Computed values

1. Mg3Te2I2 (space group P-4m2), Li at the Mg position: r²SCAN+rVV10, against HSE06's band edges dopant acceptor ionisation energy from the valence-band edge 1.11 eV, depth of the deepest CTL from the closest band edge 1.11 eV